When the reaction Y(CH3)2* + F* + Al(CH3)3(g) → Y(CH3)3* + AlF(CH3)2(g) at the added Y atom (originally bonded to 6 F) on YF3(010) with an extra YF3 formula unit (1.66 nm² supercell) is calculated with HSE06-D3(BJ)//r2SCAN+rVV10 (remark: not checked against measurements), the ΔE of ligand uptake is 1.08 eV. When the reaction Mn* + dmpe(g) → Mn(dmpe)* (dmpe = 1,2-bis(dimethylphosphino)ethane) at a top Mn atom (originally bonded to 5 Cl) on MnCl2(10-14) (1.58 nm² cell) is calculated with RPBE//r2SCAN+rVV10 (remark: not checked against measurements), the ΔE of ligand uptake is -0.71 eV. We ran ωB97M-V//r2SCAN+rVV10 on the reaction Ga* + Cl* + H2O(g) → Ga(OH)* + HCl(g) at a top Ga atom (originally bonded to 3 N and 2 Cl) on (0001) surface of GaN with an Cl : top-Ga ratio of 3 : 4 (1.05 nm² supercell) (remark: not checked against measurements; the polar slab has an unscreened field) and found that its ΔE of ligand uptake is 0.16 eV. When the reaction Hf(C2H5)3* + F* + Zn(C2H5)2(g) → Hf(C2H5)4* + ZnF(C2H5)(g) at a top Hf atom (originally bonded to 6 F) on amorphous-phase HfOF2 (1.39 nm² supercell) is calculated with ωB97M-V//r2SCAN+rVV10 (remark: not checked against measurements; one site of one small amorphous model), the ΔE of ligand uptake is 1.70 eV. When the reaction Zr* + PMe3(g) → Zr(PMe3)* at a top Zr atom (originally bonded to 6 F; already out on the surface, 6.4 Å from its lattice site) on fluorinated m-ZrO2(-111) with 18.0 F/nm² (rebuilt surface geometry, in-plane cell area 1.33 nm²) is calculated with ωB97M-V//r2SCAN+rVV10 (remark: not checked against measurements; a state may be metastable; the surface has many rebuilt forms, and lower ones may exist; the surface is metastable, as it has a lower form), the ΔE of ligand uptake is -1.66 eV. We ran HSE06-D3(BJ)//r2SCAN+rVV10 on the reaction Hf(acnac)2* + F* + Hacnac(g) → Hf(acnac)3* + HF(g) (acnac = 4-iminopent-2-en-2-olate) at a top Hf atom (originally bonded to 6 F) on (100) HfF4 (1.52 nm² supercell) (remark: not checked against measurements; a state may be metastable) and found that its ΔE of ligand uptake is 1.16 eV. When the reaction La(HCOO)2* + Cl* + HCOOH(g) → La(HCOO)3* + HCl(g) at a top La atom (originally bonded to 8 Cl) on LaCl3(10-10) (1.96 nm² cell) is calculated with HSE06-D3(BJ)//r2SCAN+rVV10 (remark: not checked against measurements), the ΔE of ligand uptake is 0.13 eV. When the reaction Al(dmae)* + F* + Hdmae(g) → Al(dmae)2* + HF(g) (dmae = 2-dimethylaminoethoxide) at a top Al atom (originally bonded to 3 F and 3 O) on fluorine-passivated α-Al2O3(0001) with 10.2 fluorine atoms per nm² (rebuilt surface geometry, in-plane cell area 1.37 nm²) is calculated with RPBE//r2SCAN+rVV10 (remark: not checked against measurements; the surface has many rebuilt forms, and lower ones may exist), the ΔE of ligand uptake is 1.16 eV. When the reaction Zn(OCH3)* + F* + CH3OH(g) → Zn(OCH3)2* + HF(g) at the added Zn atom (originally bonded to 5 F) on ZnF2(110) with one added ZnF2 unit (1.65 nm² cell) is calculated with r2SCAN+rVV10 (remark: not checked against measurements), the ΔE of ligand uptake is 0.16 eV. When the reaction Ga(OCH3)2* + F* + Si(CH3)3(OCH3)(g) → Ga(OCH3)3* + SiF(CH3)3(g) at a top Ga atom (originally bonded to 6 F) on GaF3(01-12) at its sixfold site (2.01 nm² cell) is calculated with HSE06-D3(BJ)//r2SCAN+rVV10 (remark: not checked against measurements; a state may be metastable), the ΔE of ligand uptake is -0.09 eV. We ran rev-vdW-DF2//r2SCAN+rVV10 on the reaction Ag* + Cl* + H(Me2amd)(g) → Ag(Me2amd)* + HCl(g) (Me2amd = N,N'-dimethylacetamidinate) at a top Ag atom (originally bonded to 4 Cl) on AgCl(100) (1.81 nm² cell) (remark: not checked against measurements; the whole slab distorted, so it may not be the real surface) and found that its ΔE of ligand uptake is 0.33 eV. When the reaction Mg(CH3)* + F* + Al(CH3)3(g) → Mg(CH3)2* + AlF(CH3)2(g) at a top Mg atom (originally bonded to 3 O and 3 F) on fluorinated MgO(111), with 13.1 F per nm² (1.22 nm² supercell) is calculated with HSE06-D3(BJ)//r2SCAN+rVV10 (remark: not checked against measurements), the ΔE of ligand uptake is 1.04 eV.